First-principles data

crystal; space group; case; method; remark; result
(110)-oriented F4InTi surface; P-43m; 7.3 Å slab; PBEsol; doubtful: the cells may differ in a second way, such as a distortion that only some of them made, so their differences needn't come from the stated change; VBM depth below vacuum 3.00 eV
AlAsGaIn2P3; Cm; -; r2SCAN; -; formation enthalpy -0.48 eV per atom
As2Pd2Sr; I4/mmm; -; PBEsol; -; N(E) within ~0.2 eV of EF 0.384 states/eV per atom
(100)-oriented FeGe3La surface; I4mm; 8.6 Å slab; PBEsol; -; "N(E) within ~0.2 eV of EF 0.688 states/eV per atom; spin polarisation of the electronic states near the Fermi level -38.00 %; largest atomic spin magnetic moment 1.962 μB"
(11-20)-oriented HgMgS5Zn3 surface; R3m; 7.8 Å slab; PBE+D3; -; EA 3.67 eV
InGa2SbBi2; P3m1; -; LAK; -; N(E) within ~0.4 eV of EF 0.074 states/eV per atom
CsKO3Pb; P21/m; -; SevenNet-0 (machine-learned potential); -; "Voigt–Reuss–Hill shear modulus 10.77 GPa; Hill-averaged Young's modulus 28.88 GPa; Γ-point frequency of the computational cell's topmost phonon branch 545.0 cm⁻¹; ν_VRH 0.341; polycrystalline longitudinal sound velocity 2.872 km s⁻¹; vt (polycrystal) 1.412 km s⁻¹"
(100)-oriented AsCu2 surface; P4/nmm; 7.5 Å slab; PBEsol; -; "average nearest-neighbor distance ⟨dNN⟩ 2.423 angstrom; film thickness (nucleus to nucleus) 6.113 angstrom; shortest interatomic contact 2.390 angstrom"
AlIn2N6Sc3; P31m; neutral Al_{In} defect, supercell size: 36 atoms; HSE06; -; "theoretical largest energy gap near the Fermi level 2.790 eV; theoretical gap between the highest occupied and lowest unoccupied levels 2.790 eV"
MnTa2V3; R-3m; Ti_{Ta} defect, doped with 12.5% titanium; r2SCAN; -; N(E) within ~0.4 eV of EF 0.526 states/eV per atom
(11-20)-oriented Al2AsSb surface; P3m1; 4.2 Å slab; PBE+D3; -; VBM depth below vacuum 5.50 eV
Al5Co2; P63/mmc; Ni_{Al} defect (next to 10 Al and 3 Co), site fraction 1/20; LDA; -; N(E) within ~0.4 eV of EF 0.447 states/eV per atom
Al6BGaP8; P-42m; neutral V_{Al} defect (site 2 of 3), supercell size: 32 atoms; PBEsol0; doubtful: the moment doesn't fit the electron count, so bands are partly filled on this k-mesh; "theoretical largest energy gap near the Fermi level 1.050 eV; theoretical gap between the highest occupied and lowest unoccupied levels 0.000 eV; net μ_spin per cell 0.750 μB; largest atomic spin magnetic moment 0.077 μB"
O8Si3Sn; C2/m; -; PBEsol; doubtful: it includes the strain energy of another functional's geometry; formation enthalpy -2.40 eV per atom
(11-20)-oriented C2PbSi surface; R3m; 10.2 Å slab; PBEsol; -; surface energy γ 0.42 J/m2
MnO2; P42nm; H_{O} defect, site fraction 1/24; PBE; -; theoretical gap between the highest occupied and lowest unoccupied levels 0.000 eV
AlCOSc; P63mc; neutral Sc_{i} defect, supercell size: 32 atoms; r2SCAN; doubtful: the moment doesn't fit the electron count, so bands are partly filled on this k-mesh; "theoretical largest energy gap near the Fermi level 1.316 eV; theoretical gap between the highest occupied and lowest unoccupied levels 0.000 eV"
(001)-oriented rock-salt NZr surface; Fm-3m; 18.2 Å slab; optB88-vdW; -; N(E) within ~0.2 eV of EF 0.323 states/eV per atom
(001)-oriented BaMoS4 surface; I41/a; 8.1 Å slab; PBEsol; -; EA 4.46 eV
Ge3Si; C2/m; (100) surface, 13.0 Å film, hydrogen-capped; HSE06@PBE; -; theoretical energy gap 1.36 eV
(100)-oriented Mg3O4Zn surface; I4/mmm; 4.3 Å slab; rigid-ion Morse (force field); -; surface energy γ 1.07 J/m2
SiSSe; -; Bi substituting for Se in a sheet, 1 in 12; LDA; -; "a-axis lattice constant 3.336 angstrom; thickness between the outermost atoms 3.285 angstrom; mean distance between the dopant and its 3 nearest neighbours 2.846 angstrom; relative change in area per atom -0.616 %"
PbSnSe2Te; R3m; -; rVV10; -; N(E) within ~0.4 eV of EF 0.501 states/eV per atom
Cd2SeTe; P-4m2; neutral Cd_{Te} defect, 32-atom simulation cell, with respect to the elemental phases; PBEsol; -; formation energy 2.30 eV